Mg₃Cu₄Al in I4/mmm; DFT-PBEsol; V/N 14 Å³/atom
Mg₃Cd₃S₄Se₂ in P3m1, +1.5% (0001) biaxial strain; PET-OMat-S (machine-learned potential); V/N 26 Å³/atom
NbAu in P4/mmm; DFT-PBEsol; V/N 17 Å³/atom
C₁₈H₁₄O₂Se₂ in P1̄, +1.5% (001) biaxial strain; rVV10; V/N 11 Å³/atom
CuCr₂IO₆ in R3; CHGNet 0.3.0 (machine-learned potential); V/N 11 Å³/atom
Fe₅MnSi₂ in P4̄m2; AM05; V/N 10 Å³/atom
Mn4Ni5 in I4/mmm; CHGNet 0.3.0 (machine-learned potential) (remark: not the ground state); V/N 12 Å³/atom
AgCu in P2₁/m, under uniaxial strain of +1.5% in the [001] direction; EAM (force field); V/N 15 Å³/atom